Formula, System, Method, Remark, ΔBE(Ti 2p3/2) vs. the substrate peak [eV]
clean anatase-TiO₂(101) slab, "surface Ti atom (bonded to 5 O, and to Cl of the adsorbate; 0.8 Å below the adsorbate-free surface's top heavy atom) beside intact adsorbed Si2Cl6, coverage 0.86 per nm²", PBEsol ΔSCF on r²SCAN+rVV10 geometries, "its lab check passed, but had no case like this; at best metastable, as a reacted form is lower; less sure for a transition metal in a compound", -0.14